Calculated properties

DFT (r2SCAN) run on GaSi3Sr4 (Pmm2, No. 25) finished: temperature coefficient of resistivity at 300 K = 0.36 % per K, specific electrical resistance at 77 K = 7.0 μΩ·cm, resistivity of a 8 nm nanowire along the most favorable of the three axes at 300 K = 45 μΩ·cm, electronic mean free path λ at T = 300 K weighted by contribution to the current = 13 nm, Drude relaxation time at 300 K = 23 fs, electronic thermal conductivity κe at 300 K estimated using the Wiedemann-Franz law = 17 W/mK
DFT (r2SCAN) run on Cu3Sc2Y3 (Immm, No. 71) finished: temperature coefficient of resistivity at 300 K = 0.35 % per K, specific electrical resistance at 77 K = 9.6 μΩ·cm, resistivity of a 8 nm nanowire along the most favorable of the three axes at 300 K = 56 μΩ·cm, electronic mean free path λ at T = 300 K weighted by contribution to the current = 3.2 nm, Drude relaxation time at 300 K = 7.8 fs, electronic thermal conductivity κe at 300 K estimated using the Wiedemann-Franz law = 14 W/mK